{"formula": "a-In-Ga-O (cation ratio In:Ga = 1:5)", "case": "Ga atom (bonded to 4 O at 1.82 to 1.89 Å) (the highest in coupling of 5 such), defect-free, quenched sample 6", "xc": "r2SCAN with semicore states", "remark": "such values missed their lab check; a learned potential made the glass", "C_Q (e²qQ/h) of ⁷¹Ga [MHz]": 12.2}
{"formula": "a-Ga-Zn-O (cation ratio Ga:Zn = 2:1)", "case": "Ga atom (bonded to 4 O at 1.81 to 1.89 Å), defect-free, quenched sample 5", "xc": "LAK on r2SCAN geometries", "remark": "such values missed their lab check; a learned potential made the glass", "C_Q (e²qQ/h) of ⁷¹Ga [MHz]": 16.5}
{"formula": "a-InGaZnO (In:Ga:Zn = 1:4:1)", "case": "Ga atom (bonded to 4 O; 3.99 Å from the defect) at an O vacancy (charge 0; the missing O was bonded to 1 In, 1 Ga and 1 Zn; nearest metals Ga at 1.5 Å, In at 1.6 Å, Zn at 2.2 Å, Ga at 3.3 Å and Ga at 3.6 Å)", "xc": "LAK on r2SCAN geometries", "remark": "such values missed their lab check; a learned potential made the glass", "C_Q (e²qQ/h) of ⁷¹Ga [MHz]": -14.7}
{"formula": "a-InGaZnO (In:Ga:Zn = 2:3:1)", "case": "Ga atom (bonded to 4 O at 1.79 to 1.90 Å), defect-free, quenched sample 8", "xc": "r2SCAN with semicore states", "remark": "such values missed their lab check; a learned potential made the glass", "C_Q (e²qQ/h) of ⁷¹Ga [MHz]": -21.6}
{"formula": "amorphous Ga2O3", "case": "Ga atom (bonded to 4 O; 3.40 Å from the defect) at interstitial H (charge -1; as a hydroxyl; nearest metals Ga at 2.5 Å, Ga at 2.6 Å, Ga at 2.9 Å, Ga at 3.2 Å and Ga at 3.2 Å)", "xc": "HSE06 on r2SCAN geometries", "remark": "such values missed their lab check; a learned potential made the glass; it may ionize in a larger cell; metals trap two of the electrons", "C_Q (e²qQ/h) of ⁷¹Ga [MHz]": -18.4}
{"formula": "amorphous Ga-Zn oxide (Ga:Zn = 1:1)", "case": "Ga atom (bonded to 5 O at 1.86 to 1.99 Å), defect-free, quenched sample 8", "xc": "r2SCAN with semicore states", "remark": "such values missed their lab check; a learned potential made the glass", "C_Q (e²qQ/h) of ⁷¹Ga [MHz]": 11.7}
{"formula": "a-In-Ga-O (cation ratio In:Ga = 1:2)", "case": "Ga atom (bonded to 4 O; 3.54 Å from the defect) at interstitial H (charge -1; as H on metal; nearest metals In at 1.8 Å, In at 2.0 Å, Ga at 2.7 Å, Ga at 2.9 Å and Ga at 3.0 Å)", "xc": "HSE06 on r2SCAN geometries", "remark": "such values missed their lab check; a learned potential made the glass; usually not the lowest form at this charge", "C_Q (e²qQ/h) of ⁷¹Ga [MHz]": 26.6}
{"formula": "a-Ga-Zn-O (cation ratio Ga:Zn = 5:1)", "case": "Ga atom (with a share of the trapped electrons; neighbours O at 1.90, 1.93 and 1.94 Å; nearest metal Ga at 2.63 Å; 1.68 Å from the defect) at an O vacancy (charge 0; the missing O was bonded to 3 Ga; nearest metals Ga at 1.6 Å, Ga at 1.7 Å, Ga at 2.3 Å, Ga at 3.2 Å and Ga at 3.3 Å)", "xc": "LAK on r2SCAN geometries", "remark": "such values missed their lab check; a learned potential made the glass; includes a lasting rearrangement of the glass", "C_Q (e²qQ/h) of ⁷¹Ga [MHz]": -17.2, "EFG asymmetry parameter η": 0.37}
{"formula": "a-InGaZnO (In:Ga:Zn = 2:1:3)", "case": "Ga atom (bonded to 4 O; 2.49 Å from the defect) at an O vacancy holding one H (charge -1; as H on metal; the missing O was bonded to 2 In and 2 Zn; nearest metals Zn at 1.7 Å, In at 1.8 Å, Zn at 2.0 Å, In at 2.4 Å and In at 3.5 Å)", "xc": "r²SCAN", "remark": "such values missed their lab check; a learned potential made the glass; it may ionize in a larger cell; metals trap two of the electrons, and in HSE06 such forms are almost never as stable as charge +1", "C_Q (e²qQ/h) of ⁷¹Ga [MHz]": 20.0, "EFG asymmetry parameter η": 0.77}
{"formula": "amorphous Ga-Zn oxide (Ga:Zn = 1:2)", "case": "Ga atom (bonded to 4 O; 3.46 Å from the defect) at interstitial H (charge -1; as H on metal; nearest metals Ga at 1.6 Å, Zn at 2.9 Å, Zn at 3.1 Å, Ga at 3.2 Å and Zn at 3.4 Å)", "xc": "r²SCAN", "remark": "such values missed their lab check; a learned potential made the glass; usually not the lowest form at this charge", "C_Q (e²qQ/h) of ⁷¹Ga [MHz]": 13.8, "EFG asymmetry parameter η": 0.86}
{"formula": "amorphous In-Ga oxide (In:Ga = 1:1)", "case": "Ga atom (neighbours O at 1.83, 1.85 and 1.89 Å; H at 1.65 Å; nearest metal Ga at 3.19 Å; 1.64 Å from the defect) at an O vacancy holding one H (charge +1; as H on metal; the missing O was bonded to 1 In and 2 Ga; nearest metals Ga at 1.6 Å, In at 2.2 Å, Ga at 2.8 Å, In at 3.4 Å and Ga at 3.6 Å)", "xc": "r²SCAN", "remark": "such values missed their lab check; a learned potential made the glass; includes a lasting rearrangement of the glass", "C_Q (e²qQ/h) of ⁷¹Ga [MHz]": 12.0, "EFG asymmetry parameter η": 0.28}